compound, space group, system, theory, remark, result
K5AgO2Se, P4/mmm, on the lattice of K5AgO2Po, GGA-PBEsol, doubtful, hole mass (harmonic mean over directions) 2.172 m_e
K2NiF4-type Ca₂GeO₄, -, +0.75% isotropic strain within the (100) plane, LDA, -, hole mass (harmonic mean over directions) 1.234 m_e
Al₂BaO₄, #182, -, GGA-PBEsol, doubtful, hole mass (harmonic mean over directions) 3.310 m_e
AgCl₆Cs₂Ir, #225, -, r²SCAN, -, hole mass (harmonic mean over directions) 2.658 m_e
Cd₂Mg₅S₇, #160, -, GGA-PBEsol, -, hole mass (harmonic mean over directions) 0.615 m_e
CuGaSe₃Zn, #9, -, GGA-PBEsol, doubtful: the gap is so narrow that the bands may be inverted, hole mass (harmonic mean over directions) 0.096 m_e
CF₃I₃Si, #12, at a pressure of 3 GPa, r2SCAN+D3(BJ), -, hole mass (harmonic mean over directions) 1.424 m_e
InNa₄ScTe₈Y₂, #12, -, HSE06, doubtful: the gap is so narrow that the bands may be inverted, hole mass (harmonic mean over directions) 0.249 m_e
Li₂SeTa₂Te₃, #156, -, SCAN, -, hole mass (harmonic mean over directions) 0.789 m_e
Mg₃O₆Y₂, #160, -, GGA-PBEsol, doubtful, hole mass (harmonic mean over directions) 2.146 m_e
C₂₈H₁₂F₄N₄O₂S₂, #2, at a pressure of 3 GPa, rVV10, doubtful: the gap is so narrow that the bands may be inverted, hole mass (harmonic mean over directions) 0.853 m_e
F₂H₄K₃Rb₃, #5, -, GGA-PBEsol, -, hole mass (harmonic mean over directions) 1.376 m_e
Ba₂BrKO₆, #148, -, GGA-PBEsol, doubtful, hole mass (harmonic mean over directions) 4.191 m_e
C12H16CdN2S8, C2/m, -, r2SCAN+D3(BJ), doubtful, hole mass (harmonic mean over directions) 3.106 m_e
LiAlO2, P63/mmc, at 12 GPa, MS-B86bl, -, hole mass (harmonic mean over directions) 1.225 m_e
Ag₂SiTe₃, #9, -, TASK, -, hole mass (harmonic mean over directions) 0.305 m_e
AlGa₂P₃, #8, +1% isotropic strain within the (010) plane, WC, -, hole mass (harmonic mean over directions) 0.303 m_e
CsAuSe2, P4/mbm, at 2 GPa, AK13, -, hole mass (harmonic mean over directions) 1.335 m_e
C₂₆H₈F₄N₄S₂, #14, -, r²SCAN, doubtful: the result may have an error that comes from the set-up or the analysis, hole mass (harmonic mean over directions) 4.436 m_e
AsCuKRb, #11, -, SOGGA, doubtful, hole mass (harmonic mean over directions) 2.380 m_e
FeGa₃, #136, [100]–[001] shear strain: +6.75%, r²SCAN, doubtful, hole mass (harmonic mean over directions) 0.811 m_e
CdGe₄O₂S₁₂Sr₄Zn, #81, -, HSE06, doubtful, hole mass (harmonic mean over directions) 1.649 m_e
Ga₂Se₃, #169, -0.5% isotropic strain within the (101̄0) plane, GGA-PBEsol, -, "hole mass (harmonic mean over directions) 0.383 m_e; energy relative to the unstrained cell 0.426 meV/atom; mean in-plane stress, positive in tension -0.403 GPa"
CsInSe₂Zn, #67, -, r2SCAN+D4, doubtful, hole mass (harmonic mean over directions) 0.143 m_e